First-principles data

DFT-PBEsol gives BaNbP2O8 (P-3m1) an energy of formation of -2.7 eV/atom.
RPA@r2SCAN predicts that ScB2YN4 (Pmm2) has an energy of formation of -0.5 eV/atom.
DFT-PBEsol predicts that Pb2STe (Cmmm) (remark: doubtful: it relaxed to a cell whose proportions differ from the given one's by over 8%) has an energy of formation of -0.4 eV/atom.
DFT-r2SCAN gives Ba2Cu2CoO2Se2 (I4/mmm) (remark: doubtful) an energy of formation of -1.5 eV/atom.
MACE-MPA-0 (machine-learned potential) predicts that Cu2CaSiS3Se (Cm) has an energy of formation of -0.8 eV/atom.
DFT-HSE06 gives HfTi2Fe3Co3Ga3 (Imm2) an energy of formation of -0.2 eV/atom.
DFT-HSE06 gives Mg2Cd5STe6 (Cm) an energy of formation of -0.7 eV/atom.
DFT-r2SCAN gives the sodium lanthanum yttrium selenide Na2LaYSe4 (P2/m) an energy of formation of -2.0 eV/atom.
DFT-HSE06 predicts that Pb4SnSe2Te3 (Imm2) has an energy of formation of -0.5 eV/atom.
DFT-HSE06 gives Ba9Ge4O (I4/m) an energy of formation of -0.8 eV/atom.
DFT-HSE06 gives ordered Rb2Zn0.5Cd0.5Si0.5Sn0.5 (Cm) an energy of formation of -0.1 eV/atom.
TM predicts that double perovskite MgLa2GeO6 has an energy of formation of -3.0 eV/atom.
N12 predicts that the strontium calcium magnesium hydride SrCaMgH6 (P3m1) has an energy of formation of -0.2 eV/atom.
DFT-r2SCAN predicts that the Ca-Pd-Sn compound CaPdSn2 (Pnma) has an energy of formation of -0.6 eV/atom.
AM05 predicts that YAlCO (P63mc) has an energy of formation of -1.6 eV/atom.
SevenNet-l3i5 (machine-learned potential) predicts that the calcium platinum silicide CaPt3Si2 (P6/mmm) has an energy of formation of -0.9 eV/atom.
DFT (LDA) predicts that Hg6S4SeTe (Cm) (remark: doubtful: it includes the strain energy of another functional's geometry) has an energy of formation of -0.2 eV/atom.
r2SCAN-L gives Ag2CuSiTe4 (I-42m) (remark: doubtful: it includes the strain energy of another functional's geometry) an energy of formation of -0.1 eV/atom.
DFT-PBEsol gives Cs2MnFeC6N6 (Fm-3m) an energy of formation of -0.2 eV/atom.
DFT-r2SCAN gives Ag4HgGe2S7 (Cc) an energy of formation of -0.3 eV/atom.
optPBE-vdW gives the Mn-Co-Pd-Ni compound MnCo2PdNi4 (P-4m2) (remark: doubtful: it includes the strain energy of another functional's geometry) an energy of formation of 0.0 eV/atom.
AM05 predicts that CrV2MoN4 (P3m1) (P3m1 order with 4% unlike pairs) (remark: doubtful: it includes the strain energy of another functional's geometry) has an energy of formation of -1.1 eV/atom.
DFT-r2SCAN gives the Ir-Pt-Al compound IrPt2Al4 (C2/m) (remark: doubtful: it includes the strain energy of another functional's geometry) an energy of formation of -0.8 eV/atom.
DFT-PBEsol gives MoCu3Te4 (P-43m) an energy of formation of 0.0 eV/atom.